At the Stillinger-Weber (force field) level, the (11-20) surface of Cd2HgZn2Se5 (R3m) (8.3 Å film) shows a surface energy per unit area of 0.76 J/m². According to HSE06, the neutral O vacancy (V_O) in RuKTeO6 (P312) (27-atom cell) (remark: not the ground state) has a computed largest E_g near the Fermi energy of 1.935 eV, a computed energy gap between occupied and unoccupied states of 1.935 eV, a net magnetic moment of the simulation cell (spin only) of 5 Bohr magnetons and a highest spin magnetic moment among all atomic sites of 1.749 Bohr magnetons. According to HSE06, the (10-10) Cu2Mg surface (P6_3/mmc) (12.8 Å film) has an average DOS within approximately ±0.2 eV of the Fermi level of 0.283 states/eV per atom. According to PBEsol, the (0 1 0) ordered In0.6Al0.4P0.8As0.2 surface (Imm2) (6.1 Å film) has an ionization potential of 5.14 eV. According to r2SCAN, a neutral Rb vacancy in CsRbAgSb (P21/m) (32-atom cell) has a net magnetic moment of the simulation cell (spin only) of 1 Bohr magnetons and a highest spin magnetic moment among all atomic sites of 0.083 Bohr magnetons. At the HSE06 level, GaCo2Zr5 (I4/mcm) shows an average DOS within approximately ±0.4 eV of the Fermi level of 0.701 states/eV per atom. At the PBEsol level, the neutral Ge vacancy (V_Ge) (site 11 of 14) in ordered Sn0.125Ge0.875 (Pm) (32-atom cell, Ge-rich) shows a formation energy E_f of 1.61 eV. According to PET-OMat-S (machine-learned potential), InB2As3 (Imm2) has a K_0 of 88 GPa. According to RPA@r2SCAN, PdPt3Cu4 (Im-3m) has a mixing enthalpy with respect to Pm-3m PdCu and Pm-3m PtCu of -28.74 meV atom⁻¹. According to HSE06, AgMgKSe2 (Cmme) has a computed largest E_g near the Fermi energy of 2.686 eV and a computed energy gap between occupied and unoccupied states of 2.686 eV. At the OFR2 level, In replacing Sn (In_Sn) in ordered ZnSn0.5Ge0.5As2 (I-4) (1 in 5) shows a computed largest E_g near the Fermi energy of 0.233 eV and a computed energy gap between occupied and unoccupied states of 0.000 eV. At the mBEEF level, HfSb (P213) shows a computed energy band gap of 0.00 eV. At the r2SCAN+D3(BJ)-ATM level, the (1 0 0) InCuAg3 surface (Pnma) (10.5 Å film) shows an average DOS within approximately ±0.2 eV of the Fermi level of 0.299 states/eV per atom. At the BEEF-vdW level, Pd substituting for Pt (6-fold site) in PuPt5 (F-43m) (1 in 20) (remark: not the ground state) shows an average DOS within approximately ±0.4 eV of the Fermi level of 1.578 states/eV per atom, a spin polarization near the Fermi level of 55.54 %, a net magnetic moment of the simulation cell (spin only) of 16.12 Bohr magnetons and a highest spin magnetic moment among all atomic sites of 4.722 Bohr magnetons. At the LDA level, the (0 1 0) BeCs2O2 surface (C2/m) (11.7 Å film) shows a computed lowest direct bandgap of 1.972 eV. At the PBEsol level, the (10-10) Sn2In3NiY3 surface (P-62m) (19.5 Å film) shows a computed energy band gap of 0.00 eV. According to r2SCAN+SOC, a neutral native Na interstitial (Na_i) in Ru2Ba3NaO9 (P-3m1) (30-atom cell, from the pure elements) has a formation energy E_f of 0.73 eV. According to r2SCAN+SOC, the (001) surface of ScPdGa (Pnma) (7.5 Å film) has a vacuum work function of 4.37 eV. According to r2SCAN+SOC, Al2InNP2 (I-4m2) has a harmonic mean of the directional hole effective masses of 0.285 m0. At the PBEsol+DMFT level, Sc substituting for Zr in Zr2FeAl3 (R-3m) (1 in 8) shows a largest local d moment surviving at long times in the paramagnet of 1.339 Bohr magnetons and a largest equal-time local magnetic moment of any d shell of 2.130 Bohr magnetons. At the MACE-MPA-0 (machine-learned potential) level, HgAg3Au3Mg2 (Cm) shows a volume of 18.4 Å^3/atom. At the r2SCAN level, the (1 1 0) CuMoTi2 surface (Fm-3m) (8.7 Å film) shows a vacuum work function of 4.42 eV. According to rev-vdW-DF2, ordered PtS0.2SeTe0.8 (P3m1) has an average DOS within approximately ±0.4 eV of the Fermi level of 0.340 states/eV per atom. At the HSE06 level, the (1 0 0) Cu5Ni2Pt surface (I4/mmm) (9.0 Å film) shows a vacuum work function of 4.85 eV.